Computed values

A silicon–silicon defect pair (Si_As–Si_As) in GaAs (charge -1, spin 1/2, about C2v symmetry, nucleus: As with 4 Ga at 2.45 to 2.46 Å, 8.05 Å from the atom with the most spin, mean of 2 alike) was studied in PBEsol on HSE06 geometries (remark: probably depends on the cell's size), where its quadrupole coupling constant e²qQ/h of ⁷⁵As equals 6.47 MHz and its atomic spin population (Voronoi partitioning) equals 0.019 electrons.